HfO2 in the tetragonal P42/nmc phase (clamped to the polar phase's (111) plane at -3% biaxial strain, in its own lowest orientation) was studied in r2SCAN+rVV10 (remark: this method missed its lab check; the tetragonal cell is distorted, and is tetragonal only on average), where its energy relative to the polar Pca21 film equals -7.5 meV per formula unit.